Simulation summary

## InAl2N3, (11-20)-oriented film, with a thickness of about 10 Å, orientation given in the ordered crystal's own axes
HSE06@PBE results
IP: 6.02 eV

## trigonal GaAlN2 (space group P3m1), (11-20) slab, t_film = 4.8 Å
DFT-PBE results
IP: 5.43 eV

## orthorhombic Rb2S3 (space group Cmc21), (100) slab, t_film = 7.4 Å
DFT-PBEsol results
IP: 4.47 eV

## monoclinic In2GaAlSe6 (space group Cm), freestanding sheet, N = 2 layers
PBE+D3(BJ) results
remark: doubtful
IP: 5.32 eV

## SiHfO4 (space group P4/nbm), (100) surface, 5.0 Å film
HSE06@PBE results
IP: 8.75 eV

## InGaSeTe, freestanding sheet
revTPSS results
remark: doubtful
IP: 5.12 eV

## cubic CdS (space group F-43m), (110) slab, t_film = 8.4 Å
HSE06@PBE results
IP: 6.67 eV
expt.: CdS (phase not stated): ionisation energy 6.7 eV (single crystal, (110) face, 1x1 surface)

## orthorhombic WMoO6 (space group Pmn21), freestanding sheet, N = 2 layers
rev-vdW-DF2 results
IP: 8.37 eV